Simulation summary

Q: What does r2SCAN meta-GGA give for Zn-site Li in wurtzite ZnO [P63mc] (C3v-symmetric defect, net charge -1)?
A: The mean separation of the defect's lithium atom from 4 neighbouring oxygen atoms is 1.970 Å and the total magnetic moment (spin contribution) is 0 μ_B.